LC-ωPBE-D3(BJ)/SMD//B3LYP-D4 run on the aqueous cleavage of the Si-O bond of Si(OH)F2-OH by HF2⁻, 3 further explicit waters, etchant at 1 mol/L, associative path (remark: this method missed its lab check) finished: free energy at 25 °C of the third activated complex (cleavage of the Si-O bond) with the separated reactants taken as zero = 30.1 kJ mol⁻¹, ΔG_PC relative to isolated reactants (T = 25 °C) = -14.9 kJ mol⁻¹
ωB97M-V/SMD//B3LYP-D4 run on the aqueous cleavage of the Hf-N bond of Hf(OH)3-NHHf(OH)3 (a cluster model of the oxidised surface of a nitride of Hf) by H3PO4, 3 further explicit waters, etchant at 1 mol/L, a path on which the metal first binds the new group (remark: this method missed its lab check; no saddle was found, so a constrained structure stands in for it; includes the metal's uptake of water; the metal may hold too few waters; forms with a further bridge, which can be much lower, were left out) finished: free energy at 25 °C of the third activated complex (cleavage of the Hf-N bond) with the separated reactants taken as zero = -170.4 kJ mol⁻¹
PBE0-D3(BJ)/SMD//B3LYP-D4 run on Ga-As bond breaking by HCl(aq) in GaAs modeled as a Ga(OH)₂(H₂O)-AsH₂ cluster, 3 extra explicit H2O, [preassociated etchant] = 1 M, via initial coordination of the entering group to the metal (remark: this method missed its lab check; in ωB97M-V/SMD it lies below a neighboring minimum, so is no barrier from that side; includes the metal's uptake of water; the metal may hold too few waters) finished: free energy at 25 °C of the third activated complex (cleavage of the Ga-As bond) with the separated reactants taken as zero = -13.3 kJ mol⁻¹
ωB97M-V/C-PCM//B3LYP-D4 run on aqueous-phase reaction of HF₂⁻ with SiH(SiH₃)₂-SiH₃ (Si cluster model) that breaks the Si-Si bond, 1 additional explicit water molecule(s), etchant 1 mol/L, associative pathway (remark: this method missed its lab check; in ωB97M-V/SMD it lies below a neighboring minimum, so is no barrier from that side; with so few waters the separated reactants lie too high, so the etchant seems too reactive) finished: Gibbs free energy of TS3 (H transfer) relative to the separated reactants at 25 °C = 101.1 kJ mol⁻¹
r²SCAN-D4/SMD//B3LYP-D4 run on rupture of the Si–N linkage upon HF₂⁻ attack on Si(NH₂)₂(OH)–NHSiH₃ (a molecular model of silicon nitride) in aqueous media, no added explicit water, 1 mol L⁻¹ etchant, associative reaction path (remark: this method missed its lab check; in ωB97M-V/SMD it lies below a neighboring minimum, so is no barrier from that side; with so few waters the separated reactants lie too high, so the etchant seems too reactive) finished: free energy at 25 °C of the third activated complex (cleavage of the Si-N bond) with the separated reactants taken as zero = 11.4 kJ mol⁻¹
DLPNO-CCSD(T)/CBS//B3LYP-D4 plus ωB97M-V/SMD solvation run on aqueous-phase acidic hydrolysis of the silicon–nitrogen bond by H₃O⁺ in silicon nitride modeled as the Si(NH₂)₂(OH)-NHSiH₃ cluster, extra explicit waters: 2, etchant: 1 M, mechanism: associative (remark: this method missed its lab check; in ωB97M-V/SMD it lies below a neighboring minimum, so is no barrier from that side) finished: free energy of the Si–O bond-forming transition state TS3 relative to the isolated reactants at 25 °C = -43.7 kJ mol⁻¹
ωB97M-V/C-PCM//B3LYP-D4 run on Ga-As bond breaking by HF(aq) in GaAs modeled as a Ga(OH)₂(H₂O)-AsH₂ cluster, 1 M etchant, 2 more waters treated explicitly, bond from the metal to the incoming group forms first (remark: this method missed its lab check; in ωB97M-V/SMD it lies below a neighboring minimum, so is no barrier from that side; includes the metal's uptake of water; the metal may hold too few waters) finished: free energy at 25 °C of the third activated complex (cleavage of the Ga-As bond) with the separated reactants taken as zero = -7.3 kJ mol⁻¹
ωB97M-V/C-PCM//B3LYP-D4 run on the aqueous cleavage of the Ga-Sb bond of Ga(OH)2(H2O)-SbH2 (a cluster model of GaSb) by H3PO4, 3 further explicit waters, etchant at 1 mol/L, a path on which the metal first binds the new group (remark: this method missed its lab check; in ωB97M-V/SMD it lies below a neighboring minimum, so is no barrier from that side; the vibrations don't confirm a saddle; includes the metal's uptake of water; the metal may hold too few waters) finished: free energy at 25 °C of the third activated complex (cleavage of the Ga-Sb bond) with the separated reactants taken as zero = 10.4 kJ mol⁻¹
ωB97M-V/C-PCM//B3LYP-D4 run on the aqueous oxidation of the Si-Si bond of SiH2(NH2)-SiH3 (a cluster model of silicon-rich nitride) by H2O2, 3 further explicit waters, etchant at 1 mol/L, multistep oxidation (remark: this method missed its lab check; probably too high, as this functional overestimates saddles with a long O-O bond) finished: Gibbs energy of the third transition state relative to the separated reactants (2 Si-O bonds form, Si-Si breaks and O-O breaks, 25 °C) = 47.8 kJ/mol
ωB97M-V/SMD//B3LYP-D4 run on the aqueous cleavage of the Si-O bond of Si(OH)3-OAs(OH)2 (a cluster model of arsenic-doped oxide) by H2F3⁻, 3 further explicit waters, etchant at 1 mol/L, associative path (remark: this method missed its lab check; in ωB97M-V/SMD it lies below a neighboring minimum, so is no barrier from that side) finished: ΔG‡ for Si-O cleavage with H transfer via TS3 measured from the separated reactants at 25 °C = 14.4 kJ mol⁻¹
PBE0-D3(BJ)/SMD//B3LYP-D4 run on Si–Ge bond scission in Si(OH)₃-GeH₃, a molecular model of SiGe, via acidic hydrolysis with H₃O⁺ in water, extra explicit waters: 3, etchant: 1 M, mechanism: associative (remark: this method missed its lab check; in ωB97M-V/SMD it lies below a neighboring minimum, so is no barrier from that side; probably too high, as the hydronium must stay beside the bond) finished: free energy at 25 °C of the third activated complex (3 hydrogen transfers) with the separated reactants taken as zero = 91.2 kJ mol⁻¹
r²SCAN-D4/SMD//B3LYP-D4 run on H₃O⁺-assisted cleavage of the Si–Ge bond by HF in water for the SiH(OH)₂-GeH₃ cluster model of SiGe, associative reaction path, 1 M etchant as a preformed complex, 3 added explicit waters (remark: this method missed its lab check; in ωB97M-V/SMD it lies below a neighboring minimum, so is no barrier from that side) finished: free energy at 25 °C of the third activated complex (2 hydrogen transfers) with the separated reactants taken as zero = 42.8 kJ mol⁻¹
PBE0-D3(BJ)/SMD//B3LYP-D4 run on Si–O bond scission in Si(OSiH₃)₂F-OSiH₃, a molecular model of SiO₂, via acidic hydrolysis with H₃O⁺ in water, extra explicit waters: 3, etchant: 1 M, mechanism: associative (remark: this method missed its lab check; in ωB97M-V/SMD it lies below a neighboring minimum, so is no barrier from that side; probably too high, as the hydronium must stay beside the bond) finished: free energy at 25 °C of the third activated complex (cleavage of the Si-O bond) with the separated reactants taken as zero = 80.9 kJ mol⁻¹
ωB97M-V/SMD//B3LYP-D4 run on the aqueous cleavage of the Si-N bond of Si(CH3)(OH)2-NHSiH3 (a cluster model of SiCN) by water (helped by NH3), 3 further explicit waters, etchant at 1 mol/L, associative path (remark: this method missed its lab check; in ωB97M-V/SMD it lies below a neighboring minimum, so is no barrier from that side) finished: free energy at 25 °C of the third activated complex (cleavage of the Si-N bond) with the separated reactants taken as zero = 39.8 kJ mol⁻¹
PBE0-D3(BJ)/SMD//B3LYP-D4 run on the aqueous cleavage of the Al-As bond of AlCl2(H2O)-AsH2 (a cluster model of AlAs) by HCl, 3 further explicit waters, etchant at 1 mol/L, its parts already together, a path on which the metal first binds the new group (remark: this method missed its lab check; the vibrations don't confirm a saddle; includes the metal's uptake of water; the metal may hold too few waters) finished: free energy at 25 °C of the third activated complex (cleavage of the Al-As bond) with the separated reactants taken as zero = -38.6 kJ mol⁻¹
ωB97M-V/C-PCM//B3LYP-D4 run on hydrolysis of the Si–O bond of Si(OH)₂F-OH in aqueous solution, 3 additional explicit water molecules, pure water, associative mechanism (remark: this method missed its lab check; in ωB97M-V/SMD it lies below a neighboring minimum, so is no barrier from that side) finished: Gibbs free energy of TS3 (H transfer) relative to the separated reactants at 25 °C = 46.6 kJ mol⁻¹
PBE0-D3(BJ)/SMD//B3LYP-D4 run on Si-Ge bond breaking by HF(aq) in SiGe modeled as a Si(OH)₂F-GeH₃ cluster, extra explicit waters: 3, etchant: 1 M, mechanism: associative (remark: this method missed its lab check; in ωB97M-V/SMD it lies below a neighboring minimum, so is no barrier from that side) finished: free energy at 25 °C of the third activated complex (2 hydrogen transfers) with the separated reactants taken as zero = 39.4 kJ mol⁻¹
r²SCAN-D4/SMD//B3LYP-D4 run on wet-etch reaction in which HF in water breaks the Si-Si bond of silicon modeled as a Si(SiH₃)(OH)₂-SiH₃ cluster, extra explicit waters: 6, etchant: 1 M, mechanism: associative (remark: this method missed its lab check; in ωB97M-V/SMD it lies below a neighboring minimum, so is no barrier from that side) finished: Gibbs free energy of TS3 (H transfer) relative to the separated reactants at 25 °C = 32.6 kJ mol⁻¹
LC-ωPBE-D3(BJ)/SMD//B3LYP-D4 run on F⁻-induced rupture of the Si–Si bond in the model silicon cluster SiHF₂-SiH₃ in water with NH₄⁺ present, associative reaction path, 1 M etchant as a preformed complex, 3 added explicit waters (remark: this method missed its lab check; in ωB97M-V/SMD it lies below a neighboring minimum, so is no barrier from that side) finished: free energy at 25 °C of the third activated complex (2 hydrogen transfers) with the separated reactants taken as zero = 47.9 kJ mol⁻¹
ωB97M-V/C-PCM//B3LYP-D4 run on the aqueous cleavage of the Si-N bond of Si(OH)F2-NHSiH3 (a cluster model of silicon nitride) by two HF, 3 further explicit waters, etchant at 1 mol/L, its parts already together, associative path (remark: this method missed its lab check; no saddle was found, so a constrained structure stands in for it) finished: free energy at 25 °C of the third activated complex (cleavage of the Si-N bond) with the separated reactants taken as zero = -0.1 kJ mol⁻¹
ωB97M-V/C-PCM//B3LYP-D4 run on HF₂⁻ + NH₄⁺ cleavage of SiF₃-H at its Si-H bond in water, associative reaction path, 1 M etchant as a preformed complex, 3 added explicit waters (remark: this method missed its lab check; in ωB97M-V/SMD it lies below a neighboring minimum, so is no barrier from that side) finished: ΔG‡ for Si-O cleavage with H transfer via TS3 measured from the separated reactants at 25 °C = 0.1 kJ mol⁻¹
ωB97M-V/C-PCM//B3LYP-D4 run on scission of the Si-O bond of Si(OH)₃-OSi(CH₃)₃ by water with the help of H₃PO₄ in aqueous medium, with Si(OH)₃-OSi(CH₃)₃ a cluster model of a silylated oxide or low-k film, extra explicit waters: 3, etchant: 1 M, mechanism: associative (remark: this method missed its lab check; in ωB97M-V/SMD it lies below a neighboring minimum, so is no barrier from that side) finished: free energy at 25 °C of the third activated complex (cleavage of the Si-O bond) with the separated reactants taken as zero = 87.2 kJ mol⁻¹
r²SCAN-D4/SMD//B3LYP-D4 run on aqueous-phase rupture of the Si–O linkage in Si(OSiH₃)₂(OH)-OH, a cluster mimicking SiO₂, by HF₂⁻ in the presence of NH₄⁺, associative reaction path, 1 M etchant as a preformed complex, 3 added explicit waters (remark: this method missed its lab check) finished: free energy at 25 °C of the third activated complex (cleavage of the Si-O bond) with the separated reactants taken as zero = 30.5 kJ mol⁻¹, ΔG_PC relative to isolated reactants (T = 25 °C) = 8.4 kJ mol⁻¹
ωB97M-V/SMD//B3LYP-D4 run on the aqueous cleavage of the Ga-P bond of Ga(OH)2(H2O)-PH2 (a cluster model of GaP) by H3PO4, no further explicit waters, etchant at 1 mol/L, a path on which the metal first binds the new group (remark: this method missed its lab check; no saddle was found, so a constrained structure stands in for it; in ωB97M-V/SMD it lies below a neighboring minimum, so is no barrier from that side; includes the metal's uptake of water; the metal may hold too few waters) finished: free energy at 25 °C of the third activated complex (cleavage of the Ga-P bond) with the separated reactants taken as zero = -26.3 kJ mol⁻¹